Simulation summary

compound & symmetry & case & theory & avg. NN distance r_NN [angstrom] & vertical distance between the film's topmost and bottommost nuclei [angstrom] & closest atom–atom distance [angstrom] \\
\hline
(101)-oriented Rb2TeO2F4 surface & I4/m, No. 87 & 20.4 Å slab & HSE06 & 2.115 & 18.50 & 1.797 \\
(010)-oriented Pd4Au3Sn2 surface & C2/m, No. 12 & 6.2 Å slab & r2SCAN & 2.735 & 4.280 & 2.676 \\